| Compound | Symmetry | System | Functional | Remark | Result |
|---|---|---|---|---|---|
| tantalum nitride (TaN) | P-62m, No. 189 | ε structure, shear loading along [2-1-10] on (01-10), remaining stress components relaxed to zero | DFT (PBEsol) | - | shear component of the Cauchy stress at an imposed shear strain of 21% 30.7 GPa; shear component of the Cauchy stress at an imposed shear strain of 24.5% 33.2 GPa; shear component of the Cauchy stress at an imposed shear strain of 26.2% 33.1 GPa; shear component of the Cauchy stress at an imposed shear strain of 28% 29.3 GPa |
| hydroxylated (101) face of α-cristobalite SiO2 with 4.9 OH nm⁻² present as single silanols | - | band of the Si-O stretch of O bonded to Ge and Si (mixed with the bend of OH bonded to Ge; Ge-O stretch of O bonded to Ge and Si; 2 modes per cell) at the reacting site before the step Ge-O-H* + HfCl4 → Ge-O-HfCl3* + HCl (earlier: GeCl4 binds at O-H and loses Cl as HCl, then H2O replaces the grafted group's Cl with OH, releasing HCl (three times)), simulation cell of 1.6 nm² | DFT (PBEsol) | not checked against measurements | IR intensity per cell with the field normal to the surface 360 km/mol |